First-principles data

| Formula | Symmetry | System | Theory | Result |
|---|---|---|---|---|
| In2Au2Sn | P-3m1 | Ga substituting for Au, 1 in 12 | r2SCAN+SOC | electronic density of states near the Fermi level (within about 0.4 eV) 0.401 states/eV per atom |
| TlPdY | P31m | - | GGA-PBEsol | electronic density of states near the Fermi level (within about 0.4 eV) 0.611 states/eV per atom |
| Mn5Si3-type Y5Si3 | - | Bi-for-Si substitution (Bi_Si), 1 in 12 | optB88-vdW | electronic density of states near the Fermi level (within about 0.4 eV) 0.678 states/eV per atom |
| SnZrScC | P-6m2 | P-for-C substitution (P_C), 1 in 8 | rMS-RPBEl | electronic density of states near the Fermi level (within about 0.4 eV) 0.343 states/eV per atom |
| Hf4GeC2S | P-6m2 | neutral Hf vacancy defect (Vac_Hf) (site 2 of 2), 32-atom cell | rMS-RPBEl | electronic density of states near the Fermi level (within about 0.4 eV) 0.274 states/eV per atom |
| Ni6SrP2 | P4/mmm | - | GGA-PBEsol | electronic density of states near the Fermi level (within about 0.4 eV) 1.144 states/eV per atom; spin polarization near the Fermi level -4.55 %; largest single-site spin moment (m_max) 0.122 Bohr magnetons |
| hcp In | - | - | vdW-DF-cx | electronic density of states near the Fermi level (within about 0.4 eV) 0.469 states/eV per atom |
| Mn2AuC | R-3m | - | GGA-PBEsol | electronic density of states near the Fermi level (within about 0.4 eV) 0.716 states/eV per atom; spin polarization near the Fermi level -3.18 %; polycrystalline shear modulus in the Voigt-Reuss-Hill approximation 71.97 GPa; Young's modulus (Voigt–Reuss–Hill average) 191.0 GPa; elastic modulus C11 285.4 GPa; elastic modulus C12 127.6 GPa |